According to PBEsol, AlN (aluminium nitride) [P6₃mc, #186] (hexagonal wurtzite, shear plane (10-10), shear direction [0001], cell otherwise free to deform) (remark: the same calculation in r2SCAN missed its lab check; in r2SCAN an instability sets in before the peak) has a τ_ideal (true shear stress, first peak) of 25.8 GPa. At the r²SCAN level, an ordered alloy with As on 1 of 32 Si sites in Si [Fd-3m] (neutral Si31As cell of symmetry I-43m, in shear on (111) along [11-2], other stresses relaxed) (remark: not checked against measurements; earlier instabilities weren't tested) shows a τ_ideal (true shear stress, first peak) of 9.06 GPa, an engineering shear strain at peak shear stress of 38.5 % and a relative change in ideal shear strength τ_max vs. the pure host of -4.2 %.